Ni₃Te₂ (P2₁/m, no. 11) ((001) in-plane biaxial strain of +1%, no out-of-plane cell relaxation) was studied in PET-MAD-S 1.6 (machine-learned potential), where its energy relative to the unstrained cell equals 1.881 meV/atom and its mean in-plane stress, positive in tension equals 1.682 GPa. Within PBE, AgW2O6 (Fm-3m) (remark: doubtful: it includes the strain energy of another functional's geometry) is found to have an energy of formation of -1.85 eV per atom. When unstrained WS2 (tungstenite, P63/mmc) is measured, a = 3.154, c = 12.362 Å. When unstrained WS2 (tungstenite, hexagonal, P63/mmc) is measured, the density is 7.5 g/cm³ (283 K). Within PBE+D3(BJ), WS₂ (P6₃/mmc, no. 194) (+3% axial strain in the [112̄0] direction) is found to have a lattice constant c of 12.09 Å, a density of 7.724 g/cm³, a mean distance to the nearest neighbour of 2.399 Å, a shortest distance from S to its first shell of neighbours of 2.399 Å, a longest distance from S to its first shell of neighbours of 2.423 Å and a mean transverse strain of -0.524 %. LaYH₆O₆ (P6̄, no. 174) was studied in PBE (remark: doubtful: it includes the strain energy of another functional's geometry), where its energy of formation equals -1.91 eV per atom.